Calculated properties

| Compound | Symmetry | Theory | Remark | Lowest optical phonon at the zone centre (negative if imaginary) [cm⁻¹] |
|---|---|---|---|---|
| Ru1 Zr5 | No. 12 | DFT (PBEsol) | - | 86.61 |
| La4Ag3Sn | I4/mmm | PET-OMat-S (machine-learned potential) | - | 38.76 |
| Co1 Mn8 | No. 139 | r2SCAN meta-GGA | not the ground state; doubtful | 122.6 |
| Co9 Mo1 Ta2 | No. 164 | EAM (force field) | - | 78.94 |
| As2 Au1 Pd1 Sr1 | No. 129 | DFT (PBEsol) | - | 28.40 |
| Bi1 C4 Y8 | No. 12 | PET-OMat-S (machine-learned potential) | - | 46.02 |
| Ag2 Ga1 Sn1 Sr1 | No. 44 | DFT (PBEsol) | - | 58.40 |
| Al1 Au2 Zr1 | No. 194 | EAM (force field) | - | 39.95 |
| Ag1 Ga1 S1 Te1 | No. 9 | MACE-MPA-0 (machine-learned potential) | - | 33.79 |
| Cu6 La2 Sr1 | No. 191 | PET-OMAD-S (machine-learned potential) | doubtful: it relaxed to a cell whose proportions differ from the given one's by over 8% | 74.72 |
| CuGeNO | Pmc21 | SevenNet-l3i5 (machine-learned potential) | - | 80.80 |
| Au1 Ge1 Hf4 N2 | No. 187 | MACE-MPA-0 (machine-learned potential) | - | 41.41 |